DFT results

In3Te2 [R-3m] was studied in r²SCAN+rVV10, where its shear modulus of elasticity equals 21 GPa and its Young's modulus equals 52 GPa.
RbGa4O(OH)3F8 [Cm] was studied in HSE06, where its calculated minimum direct band gap equals 4.89 eV and its calculated electronic band gap E_g with SOC included equals 4.82 eV.
Sn(SeO3)2 [Pa-3] was studied in HSE06, where its calculated E_gap equals 4.68 eV.
Within r2SCAN, monoclinic RhSn11Ge3SbO32 [C2/m, monoclinic] is found to have an incompressibility of 212 GPa.
trigonal Th5Be4Ga2Si5 [P-3m1, trigonal] was studied in r2SCAN, where its ρ equals 7.80 g cm⁻³, its E_compound − E_competing phases equals 49 meV atom⁻¹, its cohesive energy E_c equals 5.22 eV/atom and its DOS(E_F) equals 0.25 per eV per atom.
a (221)-oriented tetragonal Na14Li surface [P4_2/mnm, tetragonal] was studied in r2SCAN, where its specific surface energy equals 0.25 J m⁻².
triclinic Ti8Ge15WO48 [P1, triclinic] was studied in HSE06, where its formation energy equals -2.16 eV/atom.
a (10-11)-oriented rhombohedral Ag16BiTa15O48 surface [R-3, rhombohedral] was studied in r2SCAN (remark: may be polar), where its specific surface energy equals 1.13 J m⁻².
tetragonal CuMgZnInTe4 [I-4, tetragonal] was studied in r²SCAN+rVV10, where its ρ equals 5.34 g cm⁻³, its E_compound − E_competing phases equals 18 meV atom⁻¹ and its cohesive energy E_c equals 3.08 eV/atom.
Within r2SCAN, Ca2Sc5As5S2 [I4/mmm] is found to have a formation energy of -1.81 eV/atom.
As measured, Cd (phase not stated) has a mean surface energy of 0.67 J/m² (573 K). a (10-10)-oriented hcp Cd surface was studied in r²SCAN+rVV10, where its specific surface energy equals 0.78 J m⁻².
LaPI [C2/m] was studied in vdW-DF3-opt2, where its total magnetic moment per atom equals 0.00 μ_B/atom.
Sc2ZrC2Bi2 [R3m] was studied in r²SCAN+D4, where its formation energy equals -0.65 eV/atom.
In the lab, ZnSiO3 (phase not stated) shows a formation enthalpy of -294.6 kcal/mol (298 K). ZnSiO3 ilmenite was studied in HSE06, where its formation energy equals -2.26 eV/atom.
Tl2Sc3Ta8C4S14 [P-3] was studied in r2SCAN, where its shear modulus of elasticity equals 18 GPa and its Young's modulus equals 45 GPa.
Within r²SCAN+rVV10, a (211)-oriented tetragonal Li5Ga2SbSe8 surface [P-42m, tetragonal] is found to have a specific surface energy of 0.52 J m⁻².
monoclinic CuScTi9O20 [C2/m, monoclinic] was studied in r2SCAN, where its shear modulus of elasticity equals 45 GPa and its Young's modulus equals 125 GPa.
Within optB88-vdW, monoclinic Li2H4TeO6 [C2/m, monoclinic] is found to have an exfoliation energy of 61.5 meV/Å².
Within r2SCAN, rhombohedral Ti3CdTlB4 [R3m, rhombohedral] is found to have a total magnetic moment per atom of 0.00 μ_B/atom.
The (021) surface of monoclinic Li12Nb2Sb2O15(O2) [Cm, monoclinic] was studied in r2SCAN, where its specific surface energy equals 0.62 J m⁻².
Experimentally, AlAs (F-43m) has a band gap of 2.16 eV (approximate) and a density of 3.73 g/cm³ (300 K). Experimentally, AlAs (zincblende, F-43m) has a smallest direct gap of 2.95 eV (300 K). wurtzite AlAs [P6_3mc, hexagonal] was studied in HSE06+D3, where its calculated minimum direct band gap equals 2.63 eV, its calculated electronic band gap E_g with SOC included equals 2.27 eV, its ρ equals 3.82 g cm⁻³ and its E_compound − E_competing phases equals 7 meV atom⁻¹.
tetragonal KTa14Nb4Se4 [P4/mmm, tetragonal] was studied in r2SCAN, where its formation energy equals -0.37 eV/atom.
trigonal NaLa2Th3 [P-3m1, trigonal] (temperature: 500, phases: crystal) was studied in r2SCAN, where its AIMD crystal volume at 500 K equals 35.27 Å³/atom.
monoclinic Li10Lu10O19 [C2, monoclinic] was studied in r2SCAN, where its total magnetic moment per atom equals 0.00 μ_B/atom.